Simulation summary

When SbAsTe3 in Pnma is calculated with PBEsol+D3(BJ), the computed widest DOS gap near the Fermi level EF is 0.428 eV and the computed ε(lowest unoccupied) − ε(highest occupied) is 0.428 eV.
We ran B1WC on zinc-site gallium (site 1 of 2) in Zn2CdS3 in R3m (1 out of 8) and found that its computed widest DOS gap near the Fermi level EF is 1.506 eV and its computed ε(lowest unoccupied) − ε(highest occupied) is 0.000 eV.
We ran DFT-HSE06 on arsenic-site silicon (site 1 of 2) in Cd2Ge2PAs3 in C2 (1 out of 12) and found that its computed widest DOS gap near the Fermi level EF is 0.331 eV, its net μ_spin per cell is 0.989 Bohr magnetons and its largest local magnetic moment (spin contribution) is 0.169 Bohr magnetons.
When YLiFr2At6 in I4/mmm is calculated with DFT-r2SCAN, the computed widest DOS gap near the Fermi level EF is 3.047 eV and the computed ε(lowest unoccupied) − ε(highest occupied) is 3.047 eV.